DFT results

We ran optB86b-vdW on Nb₂TiGe₆ [#21] and found that its theoretical electronic band gap is 0.00 eV.

When the (110) surface of CoPtSi [F-43m] (3.9 Å film) is calculated with GGA-PBEsol, the electronic density of states near the Fermi level (within about 0.2 eV) is 1.073 states/eV per atom, the spin polarization near EF is -56.28 % and the largest local magnetic moment (spin contribution) is 1.214 μ_B.